Calculations on trigonal GaAlP₂ (112̄0) (P3m1, #156) (d_slab = 5.8 Å) with DFT-PBEsol yield a CBM depth below vacuum of 4.62 eV.
Calculations on tetragonal NaC (110) (I4₁/acd, #142) (d_slab = 11.9 Å) with DFT-PBEsol yield a CBM depth below vacuum of 1.83 eV.
With DFT-PBE, we obtain for the (11-20) surface of GeSi3 (R3m) (3.9 Å film, hydrogen-capped) a CBM depth below vacuum of 2.87 eV.
With DFT-HSE06, we obtain for a sheet of CrMn2O6 a CBM depth below vacuum of 7.22 eV.
With PBE+D3(BJ), we obtain for a two-dimensional (2D) nanosheet of rhombohedral InGaS₂ (R3m, #160) (3-layer) (remark: doubtful) a CBM depth below vacuum of 5.10 eV.
Calculations on the (11-20) surface of GaAlNAs (P3m1) (7.0 Å film) with DFT-PBEsol yield a CBM depth below vacuum of 3.99 eV.
With DFT-PBE, we obtain for rhombohedral Ga₅P₄As (112̄0) (R3m, #160) (d_slab = 7.9 Å) a CBM depth below vacuum of 4.04 eV.
With PBE+D3(BJ), we obtain for trigonal K₂Ge₂CS (112̄0) (P3m1, #156) (d_slab = 3.5 Å) a CBM depth below vacuum of 2.60 eV.
Calculations on a two-dimensional (2D) nanosheet of GaTe with DFT-PBE yield a CBM depth below vacuum of 3.87 eV.
Calculations on a two-dimensional (2D) nanosheet of triclinic Mo₃Se₂S₄ (P1, #1) (1L) with PBE+D2 yield a CBM depth below vacuum of 3.94 eV.
Calculations on trigonal Pb₃C₂Ge (112̄0) (P3m1, #156) (d_slab = 8.0 Å) with DFT-PBE yield a CBM depth below vacuum of 4.13 eV.
With HSE06@PBE, we obtain for a sheet of W2S3Se (Cm) (1 layer) (remark: doubtful) a CBM depth below vacuum of 3.17 eV.